Computed values

formula; space group; theory; number of electrons in occupied 5p states per Cs atom; normalized first moment of the occupied Cs 5p projected density of states about the VBM [eV]; number of electrons in occupied 6d states per Pu atom; number of electrons in occupied 5f states per Pu atom; normalized first moment of the occupied Pu 5f projected density of states about the VBM [eV]; number of electrons in occupied 4p states per Se atom
Cs₂MgPu₂Se₆ (cesium magnesium plutonium selenide); C2/m, No. 12; r2SCAN+rVV10; 6.0; -8.32; 2.4; 5.1; -1.31; 4.7